Calculated properties

Formula & Space group & Theory & Result \\
\hline
K$_2$AgIrBr$_6$ & R-3 & r²SCAN+rVV10 & hole mass (in the ab plane) 2.2 m_e; hole mass (along c) 2.5 m_e \\
PtSiSb & P2$_1$/c & r²SCAN & hole mass (along [10−1]) 0.15 m_e; hole mass (along b) 0.38 m_e; hole mass (along [101]) 0.93 m_e \\
ZnMn2Cl6 & C2/c & r²SCAN+U+rVV10 & hole mass (at 5° from the normal to the bc plane) 2.8 m_e; hole mass (along b) 3.8 m_e; hole mass (at 5° from c) 17 m_e \\
BiSc$_3$(BO$_3$)$_4$ & R32 & r²SCAN & hole mass (in the ab plane) 3.0 m_e; hole mass (along c) 9.7 m_e \\
Ba2LaMoO6 & C2/m & r²SCAN+U & hole mass (at 9° from [10−1]) 4.3 m_e; hole mass (along b) 4.5 m_e; hole mass (at 26° from [101]) 16 m_e \\
Ca$_2$NiPoO$_6$ & P2$_1$/c & r²SCAN+U & hole mass (at 4° from the normal to the ab plane) 0.82 m_e; hole mass (along b) 1.8 m_e; hole mass (at 4° from a) 1.9 m_e \\
Na$_6$AtBr$_5$ & C2/m & r²SCAN+rVV10 & hole mass (along [101]) 0.86 m_e; hole mass (along [10−1]) 4.5 m_e; hole mass (along b) 34 m_e \\
Ca5Nb4O15 & P-3m1 & r²SCAN & hole mass (in the ab plane) 2.8 m_e; hole mass (along c) 5.7 m_e \\